Calculations on an O atom (bonded to 3 In; 3.08 Å from the defect) at interstitial H (charge -1; as H on metal; nearest metals In at 1.8 Å, Zn at 2.0 Å, Zn at 2.4 Å, Zn at 2.5 Å and In at 3.2 Å) in amorphous InGaZnO4 of low density (5.24 g/cm³) with r2SCAN (remark: such values missed their lab check; a learned potential made the glass; usually not the lowest form at this charge) yield a ¹⁷O quadrupolar coupling constant C_Q of 5.19 MHz and an EFG asymmetry parameter η of 0.28.